Calculated properties

CuPr3Si2 [Pnma], compare: elements; LDA (remark: 4f moments left out); largest moment on an atom in LDA: 0.00 μB